Formula, System, Functional, Remark, Mean energy of reaction for building up this coverage from zero [eV], Mean ΔE_rxn from 2.8 nm⁻² up to this coverage [eV]
initially clean Cu(110) after adsorption of 5.6 I atoms per nm², "reaction 1/2 I2(g) → I(surface), 0.72 nm² supercell", RPBE//r2SCAN+rVV10, r2SCAN+rVV10 missed its lab check, -1.33, -1.22